DFT results

Q: What does PBEsol give for BaAg2BiAs (P4/nmm)?
A: The D(E) averaged from about 0.4 eV below to about 0.4 eV above EF is 0.270 states/eV per atom.

Task: estimate the r2SCAN result for O₄Sr₂Zr(010) (Pbam) (thickness t = 10.2 Å).
Answer: E_surf 1.26 J/m^2